Simulation summary

Within PBE+D3(BJ), LaAgO2 (11-20) (No. 194) (7.7 Å film) is found to have an E_vac − E_CBM of 1.57 eV.
K2PdCl6 (111) (No. 225) (17.2 Å film) was studied in HSE06@PBE, where its ionization potential (IP) equals 7.87 eV.
Within MACE-MPA-0 (machine-learned potential), the (11-20) surface of Ga3PAsSb (P3m1) (6.1 Å film) is found to have a surface energy σ of 0.50 J/m².
The V_Si^0 defect (7-fold site) in FePdSi4 (No. 166) (24-atom cell) was studied in PBEsol, where its electronic density of states near the Fermi level (within about 0.4 eV) equals 0.470 states/eV per atom.
Within r2SCAN, the Ga_P^0 defect in cubic GaP (32-atom cell) (remark: doubtful: the moment doesn't fit the electron count, so bands are partly filled on this k-mesh) is found to have a cell spin magnetic moment of 0.889 μ_B and a maximum site-projected spin moment of 0.095 μ_B.
A sheet of In4Te2SeS was studied in PBE0@PBE (remark: doubtful), where its ionization potential (IP) equals 6.41 eV.
PdPb2 (No. 140) was studied in PBE, where its lattice parameter a equals 7.023 Å and its cell parameter along the c axis equals 5.925 Å. In the lab, it shows a = 6.849, c = 5.833 Å (CuAl2 type, X-ray diffraction).
The Si_P defect in hexagonal Na3P (1 in 6) was studied in r2SCAN, where its lattice parameter a equals 4.955 Å, its cell parameter along the c axis equals 8.891 Å, its average distance from the dopant site to its 11 nearest neighbors equals 3.119 Å and its change in average atomic volume equals 2.804 %.
The V_Mo^0 defect in body-centered cubic Mo (32-atom cell, from the pure elements) was studied in PET-OMat-S (machine-learned potential), where its defect formation enthalpy ΔH_f equals 2.93 eV. In the lab, Mo (Im-3m) shows a vacancy formation energy of 3 eV (positron annihilation).
Within TPSS, the Ca_Y defect in YSeH (No. 187) (under +0.5% of biaxial strain in the (0001) plane (on the ordered crystal's own axes), 1 in 8) (remark: doubtful: it includes the strain energy of another functional's geometry) is found to have an energy of substitution of 2.40 eV.
Within SevenNet-l3i5 (machine-learned potential), InGaSb2 (P3m1) is found to have a G_VRH of 14.42 GPa, a polycrystalline Young's modulus (Hill) of 37.99 GPa, an elastic tensor component C11 of 57.52 GPa, an elastic tensor component C12 of 27.41 GPa, an elastic tensor component C13 of 21.31 GPa and an elastic tensor component C33 of 56.60 GPa.
Within PBEsol+D3(BJ), a neutral Ga vacancy (next to 1 As, 2 P and 1 Sb) in Ga6PAs3Sb2 (P1) (24-atom cell, from the pure elements) (remark: doubtful) is found to have a defect formation enthalpy ΔH_f of 2.62 eV.